Computed values

| Formula | Space group | Case | Method | Remark | Lowest ω_opt(Γ) (< 0 if imaginary) [cm^-1] |
|---|---|---|---|---|---|
| Zr₂CuAl | No. 123 | - | SOGGA | - | 125.0 |
| Rh₄Ni | No. 166 | - | DFT-PBEsol | - | 82.61 |
| CrFe | Pmma | - | PET-OMat-S (machine-learned potential) | - | -27.81 |
| Sr₂RuPt₃Si₄ | No. 115 | - | DFT-HSE06 | - | 70.51 |
| La₂YBiO₄Te₂ | No. 38 | - | DFT-PBEsol | - | 64.60 |
| Hf₄NbS₈Te₂ | No. 156 | - | rVV10 | - | 13.00 |
| RhZn₇ | No. 225 | - | DFT-PBEsol | - | 101.1 |
| SrLi₂SiTe₄ | No. 23 | - | SOGGA | - | 45.67 |
| V6NiGa | Pm-3 | - | SevenNet-0 (machine-learned potential) | - | 125.9 |
| HfZrV₂O₈ | No. 89 | - | PET-OMat-S (machine-learned potential) | - | -104.9 |
| Ca₄P₂BrI | No. 166 | - | DFT-PBEsol | - | 51.44 |
| C₂₈H₂₀N₂O₄ | No. 15 | at a pressure of 3 GPa | r2SCAN+D3(BJ) | - | 44.88 |
| TiPtSe₄ | No. 164 | - | GFN1-xTB (tight binding) | doubtful: it relaxed to a cell whose proportions differ from the given one's by over 8% | -84.92 |
| Sr₂AsF | No. 166 | - | SevenNet-l3i5 (machine-learned potential) | - | -121.7 |
| La₂NSF | No. 12 | - | PET-MAD-S 1.6 (machine-learned potential) | - | 69.29 |
| MgCd₂HgSTe₃ | No. 6 | - | PET-OMat-S (machine-learned potential) | - | 15.74 |